DFT results

DFT (PBE) predicts that a neutral P vacancy (site 1 of 2) in B3P2Sb [P3m1] (24-atom cell) has a cell spin magnetic moment of 0.998 μB and a highest spin magnetic moment among all atomic sites of 0.314 μB.